Simulation summary

| compound | symmetry | theory | result |
|---|---|---|---|
| AgMg3Ba | #11 | DFT (r2SCAN) | bulk modulus B 30 GPa |
| Au4SrAs2 | #136 | DFT (r2SCAN) | 400–700 nm absorption cross section per volume of a sphere in water in the small-particle limit 15 μm²/μm³; 700–1350 nm absorption cross section per volume of a sphere in water in the small-particle limit 5.5 μm²/μm³ |
| CrMnPd14 | P4/mmm | DFT (r2SCAN) | formation enthalpy -0.1 eV/atom |
| FeCsAsF6 | #5 | r2SCAN+U | depth of the other spin channel's band edge below the valence band maximum 1.36 eV; opposite-spin CBM relative to the overall CBM 0.04 eV |
| Ni2RhZn3 | Cmmm | DFT (r2SCAN) | C44 116 GPa; C55 116 GPa; C66 31.3 GPa |
| Fe4PrB4 | #86 | DFT (r2SCAN) | formation enthalpy -0.3 eV/atom |
| La3CaO4Se3 | #38 | DFT (r2SCAN) | mean atomic volume 21 Å3/atom |
| Ga3ZnBa2 | #69 | DFT (r2SCAN) | real part of the dielectric function at 633 nm -3.5; Im(ε) at 633 nm 7.0 |